DFT (r2SCAN) run on SnAl3In2Sr5 (P-6m2) finished: density = 4.37 g/cm³, energy above competing phases = 17 meV/atom, cohesive energy = 3.02 eV/atom, states at Fermi level = 0.38 per eV per atom
DFT (r2SCAN) run on Zn2Ru4Si3 (P4/mmm) finished: shear modulus = 84 GPa, Young's modulus = 223 GPa
r2SCAN+rVV10 run on MoBi23SbAs7Se24 (Cm) (remark: the magnetic order is undecided) finished: magnetic moment = 0.05 μB per atom
r2SCAN+rVV10 run on Al11Rb3O18 (Cm) (remark: with most of the surface rearranged) finished: share of the equilibrium shape on its main form of face = 69 %
DFT (r2SCAN) run on NiTaAs (Pnma) finished: formation energy = -0.45 eV per atom
r2SCAN+rVV10 run on SnIn2HgP4 (I-42m) finished: density = 5.52 g/cm³, energy above competing phases = 22 meV/atom, cohesive energy = 3.13 eV/atom
a learned potential, on a structure that the potential relaxed and DFT didn't run on Nb2PSe2 (P63/mmc) finished: volume by a learned potential, on a structure that it relaxed and DFT didn't = 18.80 Å³ per atom, formation energy by a learned potential, on a structure that it relaxed and DFT didn't = -1.015 eV per atom, energy above rivals by a learned potential, on a structure that it relaxed and DFT didn't = 15 meV per atom
DFT (r2SCAN) run on Cu8Tb3CsGe8 (P4/mmm) finished: density = 7.57 g/cm³, energy above competing phases = 66 meV/atom, states at Fermi level = 0.35 per eV per atom
DFT (r2SCAN) run on Ce4N3 (Pm-3m) finished: formation energy = -1.40 eV per atom
DFT (PBEsol) run on WSn2O5 (C2/m) finished: density = 6.31 g/cm³, energy above competing phases = 71 meV/atom
DFT (r2SCAN) run on GaLuO3 (R-3) finished: volume = 11.5 Å³ per atom
DFT (r2SCAN) run on RbSc6N3S4 (P-3m1) finished: formation energy = -1.99 eV per atom
DFT (r2SCAN) run on Nb3SnO6 (P63) finished: density = 5.83 g/cm³, energy above competing phases = 194 meV/atom, cohesive energy = 6.28 eV/atom, states at Fermi level = 0.21 per eV per atom
r2SCAN+rVV10 run on Al3SiTe2 (R3m) finished: density = 4.01 g/cm³, cohesive energy = 3.69 eV/atom, states at Fermi level = 0.185 per eV per atom
DFT (r2SCAN) run on SnHPO3 (P-1) finished: shear modulus = 5 GPa, Young's modulus = 12 GPa
hybrid DFT (HSE06) run on TiSO7Se (P-3) finished: theoretical least direct gap = 4.00 eV, theoretical band gap with spin-orbit coupling = 3.99 eV